Calculated properties

Task: estimate the r²SCAN+rVV10 result for PbPoS3 (Pnma).
Answer: volume 26.0 Å³ per atom

Q: What does r²SCAN+rVV10 give for CsP2ON3 (Imma)?
A: The energy of formation is -1.11 eV per atom.

When SrO (Fm-3m) is measured, the formation enthalpy is -592 kJ/mol (298 K).
Task: estimate the DFT-PBE result for rock salt SrO.
Answer: energy of formation -2.72 eV per atom

Task: estimate the DFT-HSE06 result for SrTaO2N (P-1).
Answer: net moment 0.00 μB per atom

Task: estimate the DFT-r2SCAN result for Ta2V3B4P3 (P-6m2).
Answer: density 8.08 g/cm³, energy above competing phases 66 meV/atom, cohesive energy 6.23 eV/atom and states at Fermi level 0.34 per eV per atom

Task: estimate the r²SCAN+rVV10 result for NaSO2 (P2/c).
Answer: theoretical band gap 2.68 eV

Task: estimate the PBEsol+DMFT at 600 K result for Mn5O8 (Imm2) (double counting: following, kelvin: 600).
Answer: magnetic ions' share of the states at the poorer edge of that gap 37 %

Task: estimate the r²SCAN+U result for MnF4 (Pmmn).
Answer: largest atomic moment 2.38 μB, magnetisation 0.00 T and lead of parallel spins over the best other order -1 meV per magnetic atom

Q: What does DFT-r2SCAN give for Co5O8 (F-43m)?
A: The density is 5.58 g/cm³, the cohesive energy is 4.78 eV/atom and the states at Fermi level is 0.752 per eV per atom.

Task: estimate the DFT-PBE result for MnCo2B (Fm-3m).
Answer: volume 9.6 Å³ per atom

Q: What does DFT-r2SCAN give for CaIr2P2 (P3221)?
A: The energy of formation is -1.03 eV per atom.

Task: estimate the DFT-PBE result for Sc2Ir5GaB2 (P4/mbm).
Answer: volume 13.6 Å³ per atom